Computed values

DFT-HSE06 run on tetragonal LiLaBi2 (P4/nmm), r2SCAN structure (remark: without dispersion, so weakly bound layers or chains may lie too far apart) finished: ρ₀λ product along a (constant mean free path approximation) = 22.1 ×10⁻¹⁶ Ω m², (ρ₀λ)_c, constant mean free path = 155 ×10⁻¹⁶ Ω m², resistivity scaling figure of merit ρλ (constant-λ approximation, from orientation-averaged σ) = 31.0 ×10⁻¹⁶ Ω m²